{"formula": "CaAu6Zn3", "sg": "P1", "xc": "DFT (r2SCAN)", "Im ε_inter at ħω = 3 eV": 6.9, "Im ε_inter at ħω = 5 eV": 4.4}
{"formula": "Sr3Ag2In", "sg": "P4/mmm", "xc": "DFT (r2SCAN)", "Im ε_inter at ħω = 3 eV": 6.5, "Im ε_inter at ħω = 5 eV": 4.0}
{"formula": "Na2LiBr3", "sg": "Immm", "xc": "r²SCAN+rVV10 shifted to the HSE06 gap", "direct-transition absorption onset at α = 1 × 10⁴ cm⁻¹ [eV]": 5.66, "computed E_onset − Eg [eV]": 0.03, "direct-transition absorption onset at α = 10 × 10⁴ cm⁻¹ [eV]": 6.40, "optical absorption coefficient for vertical transitions at a wavelength of 589 nm [per μm]": 0.00, "maximum theoretical PV efficiency for a 0.5-micrometer-thick absorber (direct absorption only) [%]": 0.0}
{"formula": "VPd3Pt2", "sg": "Cmmm", "xc": "DFT (r2SCAN)", "net magnetization [T]": 0.18, "spin polarization P at the Fermi energy [%]": 49}
{"formula": "Tl2MnTi2S6", "sg": "C2/m", "xc": "DFT (r2SCAN)", "mean atomic volume [Å^3/atom]": 22.7}
{"formula": "CeHS", "sg": "P6_3/mmc", "xc": "DFT (r2SCAN)", "shortest Ce–H bond length [Å]": 2.30, "shortest Ce–S bond length [Å]": 2.98}
{"formula": "La6Ge3N2", "sg": "I4/mmm", "xc": "DFT (r2SCAN)", "volume-specific absorption cross-section σ_abs/V of a small sphere in H₂O (400–700 nm) [μm²/μm³]": 13, "volume-specific absorption cross-section σ_abs/V of a small sphere in H₂O (700–1350 nm) [μm²/μm³]": 5.7}
{"formula": "ordered ZnSn0.5Si0.5As2", "sg": "I-42m", "xc": "DFT (r2SCAN)", "⟨V_Bader⟩(Zn) [Å^3]": 15.7, "⟨V_Bader⟩(Sn) [Å^3]": 24.7, "⟨V_Bader⟩(Si) [Å^3]": 14.3, "⟨V_Bader⟩(As) [Å^3]": 28.9}
{"formula": "Ir4Zn", "sg": "I4/m", "xc": "DFT (r2SCAN)", "computed bandgap energy [eV]": 0.00}
{"formula": "Y2Si", "sg": "P-62m", "xc": "DFT (r2SCAN)", "C11 [GPa]": 131, "C12 [GPa]": 38.8, "C13 [GPa]": 47.1, "C33 [GPa]": 104, "C44 [GPa]": 53.5}
{"formula": "LiAuF5", "sg": "P-1", "xc": "DFT (r2SCAN)", "Vzz(Li) [×10²¹ V/m²]": -0.093, "EFG asymmetry parameter η at the Li site": 0.33, "modulus of the lithium nuclear quadrupole coupling e²Qq/h [MHz]": 0.090, "highest Li NQR frequency [MHz]": 0.046}
{"formula": "MgAgZn3", "sg": "P2_1/m", "xc": "DFT (r2SCAN)", "C46 [GPa]": -20.7}
{"formula": "Ca2Mg12Al7", "sg": "P-3", "xc": "DFT (r2SCAN)", "shortest Mg–Al bond length [Å]": 2.86, "shortest Ca–Al bond length [Å]": 3.27}
{"formula": "Nb4Mo2Ge3C3", "sg": "C2/c", "xc": "DFT (r2SCAN)", "bare plasma frequency ωpl [eV]": 3.50, "√⟨v_F²⟩ [×10⁵ m/s]": 3.55, "λ × ρ0 [×10⁻¹⁶ Ω m²]": 15.3, "minimum unscreened plasma frequency [eV]": 3.36, "max. plasma freq. [eV]": 3.66, "electrical resistivity times electron mean free path (ρ·λ) for transport along the best axis [×10⁻¹⁶ Ω m²]": 14.1}
{"formula": "La2Zn2O5", "sg": "Pnma", "xc": "r²SCAN shifted to the HSE06 gap", "direct-transition absorption onset at α = 1 × 10⁴ cm⁻¹ [eV]": 4.99, "computed E_onset − Eg [eV]": 1.59, "direct-transition absorption onset at α = 10 × 10⁴ cm⁻¹ [eV]": 5.48, "optical absorption coefficient for vertical transitions at a wavelength of 589 nm [per μm]": 0.00, "maximum theoretical PV efficiency for a 0.5-micrometer-thick absorber (direct absorption only) [%]": 0.0}
{"formula": "Rb2BaMgCl6", "sg": "P21/c", "xc": "r²SCAN+rVV10", "effective electron mass along a* [mₑ]": 0.41, "electron effective mass along the b axis [mₑ]": 0.41, "electron effective mass along the c axis [mₑ]": 0.42}
{"formula": "Ti2AgAl", "sg": "P4/mmm", "xc": "DFT (r2SCAN)", "bare Drude plasma energy [eV]": 3.85, "minimum unscreened ħω_p over polarizations [eV]": 2.12, "lowest volume plasmon energy Ep [eV]": 13.70, "percentage of solar radiation absorbed by an opaque slab [%]": 42, "luminous transmittance of a 10 nm thick film [%]": 23, "hyperbolic window width [eV]": 0.00}
{"formula": "Sr3Bi2V3O14", "sg": "P-1", "xc": "DFT (r2SCAN)", "O 2p electron count per atom (filled states)": 4.9, "DOS-weighted average of E − EF over occupied O 2p states [eV]": -2.35}
{"formula": "C11H19NO4", "sg": "P1", "xc": "r²SCAN+rVV10", "bulk elastic modulus [GPa]": 13}
{"formula": "CaCo2Mn4O12", "sg": "C2", "xc": "r²SCAN+U+rVV10", "a-axis hole mass mh,a [mₑ]": 3.1, "hole effective mass along the b axis [mₑ]": 3.1}
{"formula": "LiTlInF6", "sg": "P312", "xc": "DFT (r2SCAN)", "computed bandgap energy [eV]": 0.14}
{"formula": "Y3Ir2Au", "sg": "P4/mmm", "xc": "DFT (r2SCAN)", "average Bader charge of Y [e]": 1.70, "average Bader charge of Ir [e]": -1.84, "average Bader charge of Au [e]": -1.42}
{"formula": "Na3Pa2TaN6", "sg": "C2/m", "xc": "DFT (r2SCAN)", "ΔE(VB1–VB2) [eV]": 0.02}
{"formula": "ordered SrMg0.5Zn1.5In2", "sg": "P-4m2", "xc": "DFT (r2SCAN)", "bulk elastic modulus [GPa]": 47}